Computed values

compound	symmetry	method	result
Li2MoNF5	P-1, #2	r2SCAN	formation energy ΔEcp relative to the most competing phases 27 meV per atom
Na3H(OH)2	Cccm, #66	PBE	magnetization M 0.00 μB per atom
MnHfF6	Fm-3m	r2SCAN+U+rVV10	formation energy per atom -3.63 eV per atom
AgNbSe2	P63mc, #186	r2SCAN	density 7.18 g/cc; formation energy ΔEcp relative to the most competing phases 71 meV per atom; energy of cohesion 4.27 eV per atom; total DOS at the Fermi energy 0.05 per eV per atom